CoNiSi (space group Pnma) | r2SCAN meta-GGA | density: 7.58 g/cm3 | E$_{hull}$ (compound itself excluded from the hull): 6 meV/atom | atomization energy per atom: 5.10 eV per atom | electronic DOS g(E$_{F}$): 0.53 per eV per atom
SnN$_{2}$O$_{6}$ (space group #4) | r2SCAN+rVV10 | density: 3.56 g/cm3 | E$_{hull}$ (compound itself excluded from the hull): 54 meV/atom | atomization energy per atom: 4.10 eV per atom
BiMoO$_{3}$ (space group #2) | r2SCAN+rVV10 | density: 7.82 g/cm3 | E$_{hull}$ (compound itself excluded from the hull): 64 meV/atom | atomization energy per atom: 5.14 eV per atom | electronic DOS g(E$_{F}$): 0.15 per eV per atom
Sr2CdO3 (space group P-3m1) | r2SCAN+rVV10 | density: 6.03 g/cm3 | E$_{hull}$ (compound itself excluded from the hull): 19 meV/atom | atomization energy per atom: 4.74 eV per atom
AgCuF$_{3}$ (space group #62) | r2SCAN+rVV10 | density: 6.22 g/cm3 | atomization energy per atom: 3.59 eV per atom
pyrochlore cadmium osmate | r2SCAN meta-GGA | density: 8.99 g/cm3 | E$_{hull}$ (compound itself excluded from the hull): -87 meV/atom | atomization energy per atom: 4.72 eV per atom
CaGeO$_{4}$ (space group #19) | r2SCAN meta-GGA | density: 4.08 g/cm3 | E$_{hull}$ (compound itself excluded from the hull): 88 meV/atom | atomization energy per atom: 4.92 eV per atom
DyCrTeO$_{6}$ (space group #163) | r2SCAN+U | density: 6.60 g/cm3 | E$_{hull}$ (compound itself excluded from the hull): -11 meV/atom
Bi$_{2}$Cu$_{2}$Se$_{5}$ (space group #164) | r2SCAN+rVV10 | density: 7.00 g/cm3 | E$_{hull}$ (compound itself excluded from the hull): 24 meV/atom | atomization energy per atom: 3.29 eV per atom | electronic DOS g(E$_{F}$): 0.15 per eV per atom
Nb$_{2}$BN (space group #63) | r2SCAN meta-GGA | density: 7.92 g/cm3 | E$_{hull}$ (compound itself excluded from the hull): 33 meV/atom | atomization energy per atom: 7.02 eV per atom | electronic DOS g(E$_{F}$): 0.26 per eV per atom; vs experimental value: density = 7.85 g/cm³ (orthorhombic, powder, X-ray density, nitrogen-deficient Nb2BN(1-x), X-ray diffraction)
Tl$_{2}$Mn$_{2}$(SO$_{4}$)$_{3}$ langbeinite | r2SCAN+U+rVV10 | density: 5.13 g/cm3 | E$_{hull}$ (compound itself excluded from the hull): -20 meV/atom; vs experimental value: density = 5.006 g/cm³ (langbeinite, X-ray density)
La$_{5}$Cu$_{4}$GaAl$_{15}$ (space group #1) | r2SCAN meta-GGA | density: 4.77 g/cm3 | E$_{hull}$ (compound itself excluded from the hull): -6 meV/atom | atomization energy per atom: 4.19 eV per atom | electronic DOS g(E$_{F}$): 0.20 per eV per atom
Ca3MoO5 (space group P1) | r2SCAN meta-GGA | density: 4.20 g/cm3 | E$_{hull}$ (compound itself excluded from the hull): 107 meV/atom | atomization energy per atom: 5.70 eV per atom
SrHfF$_{6}$ (space group #225) | r2SCAN meta-GGA | density: 3.66 g/cm3 | E$_{hull}$ (compound itself excluded from the hull): 51 meV/atom | atomization energy per atom: 5.81 eV per atom
La$_{2}$Co$_{2}$S$_{5}$ (space group #55) | r2SCAN+rVV10 | density: 4.90 g/cm3 | atomization energy per atom: 5.16 eV per atom
TiMo$_{2}$N$_{4}$ (space group #60) | r2SCAN meta-GGA | density: 6.73 g/cm3 | E$_{hull}$ (compound itself excluded from the hull): -102 meV/atom | atomization energy per atom: 6.05 eV per atom